Computed values

Crystal	Space group	Functional	Transverse wave speed cT in a polycrystalline solid [km s⁻¹]	θD from elastic constants [K]
Hf4ZrTiN4	Pm	PET-MAD-S 1.6 (machine-learned potential)	2.985	414.1
K2TlBi3S6	C2/m	MACE-MPA-0 (machine-learned potential)	1.922	209.7
ordered AlP0.2As0.8	I-4m2	DFT (PBEsol)	3.433	403.5
PdNiAg2	Pmmm	DFT (PBE)	1.911	257.6